Calculated properties

linear response in r²SCAN gives Sc₄TiTaMo₄C₁₀ (R3̄m) an electron-phonon coupling λ of 1.39.

linear response in r²SCAN predicts that Al₂B₅ (C2/m) has an electron-phonon coupling λ of 0.40.

linear response in PBEsol predicts that Ni3Be2Si4 (Imm2) has an electron-phonon coupling λ of 0.63.

linear response in r²SCAN gives Zr₆N₅ (P4/mmm) an electron-phonon coupling λ of 1.26.

linear response in r²SCAN predicts that In6Se3S4 (R3) has an electron-phonon coupling λ of 0.86.

linear response in r²SCAN gives LiC₅ (Cmmm) (spin-orbit: if heavy) an electron-phonon coupling λ of 0.42.